HSE12s gives Ba₃PdPt₂Mn₃Ga₃ in #8 (remark: doubtful: it includes the strain energy of another functional's geometry) a ΔE_mix vs. R3m BaPdMnGa and R3m BaPtMnGa of 0.887 meV per atom.